[optB88-vdW//rev-vdW-DF2] the reaction MoOCl4* → MoCl4* + O* on Mo(110) precovered with 10.7 Si per nm², 1.12 nm² cell (remark: the same calculation in rev-vdW-DF2 missed its lab check on clean surfaces' barriers; the surface itself rearranges; an adsorbed state may be short-lived; it may split as it lands; a ligand has nearly left the adsorbed molecule): forward barrier E_a,fwd, referenced to the adsorbed reactant = 0.50 eV